r2SCAN+D3(BJ) run on wolframite InTaO₄, neutral oxygen monovacancy (V_O) (next to 1 In and 2 Ta), 24-atom cell, μi = μi(pure element) finished: defect formation enthalpy ΔHf = 4.99 eV
PBE run on Al₄N₃P in Pm, +1.5% biaxial strain in the (001) plane, indexed on the ordered cell finished: cell length a = 5.407 angstrom, b-axis lattice constant = 3.349 angstrom, length of lattice vector c = 5.732 angstrom
LDA run on (110)-oriented CoPt₃Ni₂ surface in P4/mmm, film 3.8 angstroms in thickness (remark: doubtful: it includes the strain energy of another functional's geometry) finished: surface energy per unit area = 2.90 J m-2
PBE run on ordered Sn₀.₅GeSi₁.₅N₄ in Pm, neutral nitrogen monovacancy (V_N) (site 8 of 8), 28-atom host supercell (remark: doubtful) finished: net spin magnetization integrated over the cell = 0.125 μB, maximum atom-resolved spin moment = 0.011 μB